Crystal	Space group	Case	Theory	Remark	Substitutional energy [eV]
Ga2AlPAs2	P3m1	Sn substituting for As (next to 4 Ga), 1 in 8	r2SCAN	-	1.9
ordered HgS<sub>0.5</sub>Se<sub>0.5</sub>	P3m1	Sb dopant on a S site (Sb<sub>S</sub>) (site 1 of 2), substituted fraction x = 1/8	PBEsol	-	1.3
O<sub>4</sub>ScTa	C2/c	Zr dopant on a Sc site (Zr<sub>Sc</sub>), substituted fraction x = 1/4	PBE	-	1.4
ordered GaP<sub>0.4</sub>As<sub>0.6</sub>	R3m	Sb dopant on an As site (Sb<sub>As</sub>) (site 2 of 3), substituted fraction x = 1/12	PBE	doubtful: it includes the strain energy of another functional's geometry	0.7
Ba3SrS4	Pm-3m	Rb substituting for Sr, 1 in 4	rSCAN	doubtful: it includes the strain energy of another functional's geometry	3.4
TaNbS2Se2	P-6m2	Sc substituting for Nb, 1 in 4	PET-OMat-S (machine-learned potential)	doubtful: it includes the strain energy of another functional's geometry	-0.4
ordered In<sub>0.5</sub>Ga<sub>0.5</sub>P<sub>0.5</sub>As<sub>0.5</sub>	R3m	Si dopant on an As site (Si<sub>As</sub>) (next to 4 Ga), substituted fraction x = 1/8	SevenNet-l3i5+D3(BJ) (machine-learned potential)	-	1.2
CSnZr<sub>2</sub> MAX phase	-	Cl dopant on a C site (Cl<sub>C</sub>), substituted fraction x = 1/8	PBEsol	doubtful: it includes the strain energy of another functional's geometry	1.3
Pb6SSe3Te2	P3m1	Sb substituting for Pb (site 6 of 6), 1 in 18	r2SCAN	-	1.8
In<sub>2</sub>N<sub>5</sub>Sc<sub>2</sub>Y	Imm2	C dopant on a N site (C<sub>N</sub>) (site 1 of 5), substituted fraction x = 1/15	r2SCAN	-	3.7
CrMo<sub>7</sub>N<sub>8</sub>	Cm	C dopant on a N site (C<sub>N</sub>) (site 5 of 6), substituted fraction x = 1/16	PET-OMat-S (machine-learned potential)	-	1.0
ordered In<sub>0.75</sub>Ga<sub>0.25</sub>Te<sub>0.5</sub>Se<sub>0.5</sub>	P3m1	Ge dopant on an In site (Ge<sub>In</sub>) (next to 1 In and 3 Te), substituted fraction x = 1/12	PBE+D3(BJ)	-	1.0
TiAl3	C2/m	Ta substituting for Ti, 1 in 8	PBEsol	doubtful: it includes the strain energy of another functional's geometry	0.7
Br<sub>4</sub>Cs<sub>2</sub>Zn	Pnma	Cl dopant on a Br site (Cl<sub>Br</sub>) (site 3 of 3), substituted fraction x = 1/16	PBE	-	-0.3
As<sub>4</sub>MgRh<sub>6</sub>	P-6m2	Ni dopant on a Rh site (Ni<sub>Rh</sub>) (4-fold site), substituted fraction x = 1/18	PET-OMat-S (machine-learned potential)	-	0.4
ordered Zr<sub>0.5</sub>Ti<sub>0.5</sub>O<sub>2</sub>	C2/m	vanadium dopant on a Ti site, substituted fraction x = 1/6	r2SCAN+rVV10	doubtful: it includes the strain energy of another functional's geometry	2.3